Stillinger-Weber (force field) predicts that Cd4ZnS5 (space group I-4m2) (-0.8% biaxial strain in the (001) plane) has a volume of 23.5 Å³ per atom.

r2SCAN gives NaFeF6 (space group R-3) a largest spin moment on one atom of 2.507 μB.

r2SCAN gives AgHg2AlSe2S2 (space group P1) a mean electron mass of 0.10 electron masses.

r2SCAN predicts that Hf3Rh2PtAl3 (space group P-62m) has a density of 11.07 g/cm³, a mean distance to the nearest neighbour of 2.648 Å, a lattice constant a of 7.094 Å, a lattice constant c of 3.501 Å and a mean distance from the Pt site to its 6 nearest neighbours of 2.546 Å.

MACE-MPA-0 (machine-learned potential) gives Ti3GeN2 (space group P6_3/mmc) an energy of formation of -1.42 eV per atom.

MACE-MPA-0 (machine-learned potential) predicts that Fe5RuPd4 (space group Cmmm) has a volume of 13.8 Å³ per atom.

r2SCAN predicts that Ir4In3Sn3 (space group P2/m) has a density of states within about 0.2 eV of the Fermi level of 0.338 states/eV per atom, a shear modulus (Hill average) of 55.73 GPa, a Young's modulus (Hill average) of 148.9 GPa, a Poisson's ratio (Hill average) of 0.336, a longitudinal speed of sound in a polycrystal of 4.242 km/s and a transverse speed of sound in a polycrystal of 2.109 km/s.

rev-vdW-DF2 gives CdClI (space group C2/m) a bulk modulus of 19 GPa.

HSE06 predicts that SrCoCuZn (space group R3m) has a calculated band gap of 0.00 eV.

HSE12 predicts that AgCu2In5 (space group Cm) (-0.8% biaxial strain in the (001) plane) has an energy relative to the unstrained cell of 0.874 meV/atom and a mean in-plane stress, positive in tension of -0.846 GPa.

RPA@r2SCAN gives Co2WSi3 (space group P-4m2) an energy of formation of -0.23 eV per atom.

r2SCAN+D3(BJ) gives SbOBr (space group P4/nmm) a mean electron mass of 0.36 electron masses.

HSE06 predicts that Cs2NaCoC6N6 (space group Fm-3m) (+2.4% biaxial strain in the (001) plane) (remark: doubtful) has a mean electron mass of 5.31 electron masses.

SCAN+rVV10 predicts that C7H6N2 (space group P21) (at 2 GPa) has a hole mass (harmonic mean over directions) of 4.914 m_e.

HSE12s gives La2Ru3CoZn4 (space group P-4m2) (remark: doubtful) a volume of 19.0 Å³ per atom.

HSE06 predicts that BeHg4Se3S2 (space group Imm2) (at 2 GPa) has a calculated band gap of 0.40 eV.

PET-MAD-S 1.6 (machine-learned potential) gives CsKIn2Pb2 (space group P4mm) an elastic constant C44 of 3.97 GPa, a Poisson's ratio (Hill average) of 0.304, a longitudinal speed of sound in a polycrystal of 2.125 km/s, a transverse speed of sound in a polycrystal of 1.128 km/s and an elastic Debye temperature of 111.6 K.

PBEsol+DMFT gives Rh5Pt3 (space group I-4m2) a largest lasting moment of a d shell in the paramagnet of 0.188 μB, a largest instantaneous moment of a d shell of 1.324 μB and a mass enhancement of the quasiparticles of 1.187.

LDA gives Nb2MoReSe8 (space group P3m1) (remark: doubtful: it includes the strain energy of another functional's geometry) an energy of formation of -0.64 eV per atom.

r2SCAN gives Sc2SiS (space group R-3m) a volume of 19.3 Å³ per atom.

r2SCAN gives Co7Al (space group Fm-3m) (+1.6% biaxial strain in the (001) plane, other dimensions held) a net moment of 1.46 μB per atom.

PBEsol predicts that LaLuO3 (space group P3m1) (+0.8% biaxial strain in the (11-20) plane) has a mean electron mass of 1.08 electron masses.

HSE06 gives Ti4VIn3 (space group I4/mmm) (+1% uniaxial strain along [100]) a volume of 17.8 Å³ per atom.

r2SCAN predicts that NiPtSi4 (space group P2_12_12) (on the lattice of NiPtGe4) has a density of states within about 0.4 eV of the Fermi level of 0.377 states/eV per atom.